[r²SCAN] Sc2Fe3Al (P63/mmc, no. 194): magnetic moment per atom = 0.00 μ_B/atom
[r²SCAN] ReTeSe (F-43m, no. 216): elastic shear modulus = 49 GPa, modulus of elasticity = 123 GPa